First-principles data

* InGa3S2Te4 [P1, No. 1]: PET-OMat-S (machine-learned potential) formation energy -0.42 eV per atom
* Re3MoSe2Te6 [P3m1, No. 156]: DFT (LDA) (remark: doubtful: it includes the strain energy of another functional's geometry) formation energy 0.02 eV per atom
* ScMnNi4 [F-43m, No. 216]: RPA@PBEsol (remark: doubtful: it includes the strain energy of another functional's geometry) formation energy -0.34 eV per atom
* HfZr2RuN4 [P-6m2, No. 187]: DFT-PBEsol formation energy -1.09 eV per atom
* Cd2Mg4S5Se [R3m]: r2SCAN+D3(BJ) formation energy -1.38 eV per atom
* Rh4Ni [I4/m, No. 87]: DFT (LDA) formation energy 0.03 eV per atom
* InGeTe3 [P-31m, No. 162]: r2SCAN+D3(BJ) formation energy -0.17 eV per atom
* TlScTe2 [R3m, No. 160]: DFT (LDA) formation energy -0.94 eV per atom
* MgScRh4 [F-43m, No. 216]: DFT-HSE06 (remark: doubtful: it includes the strain energy of another functional's geometry) formation energy -0.60 eV per atom
* Cu2InMnSe4 [I-42m, No. 121]: DFT-HSE06 formation energy -0.57 eV per atom
* Nb2V2CN3 [Pm, No. 6]: PET-MAD-S 1.6 (machine-learned potential) formation energy -1.05 eV per atom
* SnHgSeTe [P-6m2]: rVV10 formation energy -0.07 eV per atom